Calculated properties

the aqueous cleavage of the In-O bond of InF2(H2O)-OIn(OH)2(H2O) (a cluster model of In2O3) by OH⁻ (3 further explicit waters, etchant at 1 mol/L, hydrolysis) was studied in ωB97M-V/C-PCM//B3LYP-D4 (remark: this method missed its lab check; the metal has fewer neighbors than in many solids, so may react far more easily than its film; the metal may hold too few waters; ωB97M-V's barriers on metals are below measured ones; forms with a further bridge, which can be much lower, were left out), where its effective activation Gibbs energy at 25 °C (maximum rise above the lowest preceding minimum, reactants included) equals 45.7 kJ/mol and its log10 k (Eyring, per bond, k in s⁻¹, 25 °C, 1 M etchant) equals 4.8.
the aqueous cleavage of the Si-N bond of Si(OH)3-NHBH2 (a cluster model of SiBN) by HF2⁻ (3 further explicit waters, etchant at 1 mol/L, associative path) was studied in DLPNO-CCSD(T)/CBS//B3LYP-D4 plus ωB97M-V/SMD solvation (remark: this method missed its lab check; ωB97M-V's Si-N barriers are far below those from measured etch rates), where its effective activation Gibbs energy at 25 °C (maximum rise above the lowest preceding minimum, reactants included) equals 67.3 kJ/mol and its log10 k (Eyring, per bond, k in s⁻¹, 25 °C, 1 M etchant) equals 1.0.
the aqueous cleavage of the Ge-Cl bond of Ge(OH)3-Cl by HF (3 further explicit waters, etchant at 1 mol/L, associative path) was studied in DLPNO-CCSD(T)/CBS//B3LYP-D4 plus ωB97M-V/SMD solvation (remark: this method missed its lab check), where its effective activation Gibbs energy at 25 °C (maximum rise above the lowest preceding minimum, reactants included) equals 45.8 kJ/mol and its log10 k (Eyring, per bond, k in s⁻¹, 25 °C, 1 M etchant) equals 4.8.
the aqueous cleavage of the Ge-H bond of Ge(SiH3)F2-H (a cluster model of SiGe) by water (3 further explicit waters, in pure water, an alternative to the lowest path found, direct path with no adduct) was studied in ωB97M-V/SMD//B3LYP-D4 (remark: this method missed its lab check; ωB97M-V's barriers for Ge and SiGe are far above those from measured etch rates), where its effective activation Gibbs energy at 25 °C (maximum rise above the lowest preceding minimum, reactants included) equals 124.8 kJ/mol.
Within ωB97M-V/C-PCM//B3LYP-D4, the aqueous cleavage of the Si-O bond of Si(CH2SiH3)(OH)2-OSiH3 (a cluster model of a low-k film or a silane's monolayer) by HF with H3O⁺ (3 further explicit waters, etchant at 1 mol/L, its parts already together, associative path) (remark: this method missed its lab check) is found to have an effective activation Gibbs energy at 25 °C (maximum rise above the lowest preceding minimum, reactants included) of 66.5 kJ/mol and a log10 of the reaction rate per bond in 1/s from the Eyring equation at 25 °C with the preassociated etchant complex at 1 M of 1.1.
the aqueous oxidation of the Si-H bond of Si(SiH3)(OH)2-H (a cluster model of silicon) by peracetic acid (3 further explicit waters, etchant at 1 mol/L, an alternative to the lowest path found, one-step oxidation) was studied in ωB97M-V/SMD//B3LYP-D4 (remark: this method missed its lab check; probably too high, as this functional overestimates saddles with a long O-O bond), where its effective activation Gibbs energy at 25 °C (maximum rise above the lowest preceding minimum, reactants included) equals 124.3 kJ/mol.
Within DLPNO-CCSD(T)/CBS//B3LYP-D4 plus ωB97M-V/SMD solvation, HF-assisted hydrolysis of the Si–F bond in Si(OSiH3)(OH)2–F (a cluster model of fluorinated SiO2) in aqueous solution (with 3 extra explicit water molecules and 1 M etchant, via an associative route) (remark: this method missed its lab check) is found to have an effective activation Gibbs energy at 25 °C (maximum rise above the lowest preceding minimum, reactants included) of 89.1 kJ/mol and a log10 k (Eyring, per bond, k in s⁻¹, 25 °C, 1 M etchant) of -2.8.
the aqueous cleavage of the B-N bond of B(OH)2-NHBH2 (a cluster model of boron nitride) by OH⁻ (with 3 extra explicit water molecules and 1 M etchant, via an associative route) was studied in PBE0-D3(BJ)/SMD//B3LYP-D4 (remark: this method missed its lab check), where its effective activation Gibbs energy at 25 °C (maximum rise above the lowest preceding minimum, reactants included) equals 76.0 kJ/mol and its log10 k (Eyring, per bond, k in s⁻¹, 25 °C, 1 M etchant) equals -0.5.
aqueous Zr-O scission with HBr as the etching species (Zr(OH)3-OZr(OH)3 cluster for ZrO2) (3 extra explicit H2O, [preassociated etchant] = 1 M, via initial coordination of the entering group to the metal) was studied in ωB97M-V/SMD//B3LYP-D4 (remark: this method missed its lab check; the metal has fewer neighbors than in many solids, so may react far more easily than its film; the metal may hold too few waters; ωB97M-V's barriers on metals are below measured ones; forms with a further bridge, which can be much lower, were left out), where its effective activation Gibbs energy at 25 °C (maximum rise above the lowest preceding minimum, reactants included) equals 53.8 kJ/mol and its log10 of the reaction rate per bond in 1/s from the Eyring equation at 25 °C with the preassociated etchant complex at 1 M equals 3.4.
aqueous Si-N bond scission in SiF3-N(SiH3)2 (a cluster representing silicon nitride) by HF in the presence of H3O⁺ (3 additional explicit water molecules, 1 M preassociated etchant, alternative associative pathway, not the lowest path found) was studied in DLPNO-CCSD(T)/CBS//B3LYP-D4 plus ωB97M-V/SMD solvation (remark: this method missed its lab check; ωB97M-V's Si-N barriers are far below those from measured etch rates), where its effective activation Gibbs energy at 25 °C (maximum rise above the lowest preceding minimum, reactants included) equals 53.8 kJ/mol.
Within ωB97M-V/SMD//B3LYP-D4, Si–O bond cleavage in the silicon oxynitride cluster model Si(NHSiH3)(OSiH3)(OH)-OSiH3 by OH⁻ in aqueous solution (with 3 extra explicit water molecules and 1 M etchant, via an associative route) (remark: this method missed its lab check) is found to have an effective activation Gibbs energy at 25 °C (maximum rise above the lowest preceding minimum, reactants included) of 45.3 kJ/mol, a log10 k (Eyring, per bond, k in s⁻¹, 25 °C, 1 M etchant) of 4.9 and a decimal logarithm of the second-order Eyring rate coefficient per bond in dm³ mol⁻¹ s⁻¹ at 25 °C and infinite dilution of 6.6.
the aqueous cleavage of the Si-O bond of Si(CH2NH2)(OH)2-OSiH3 (a cluster model of a low-k film or a silane's monolayer) by OH⁻ (3 additional explicit H₂O, etchant at 1 mol L⁻¹, alternative pathway (associative) rather than the lowest found) was studied in ωB97M-V/SMD//B3LYP-D4 (remark: this method missed its lab check), where its effective activation Gibbs energy at 25 °C (maximum rise above the lowest preceding minimum, reactants included) equals 69.3 kJ/mol.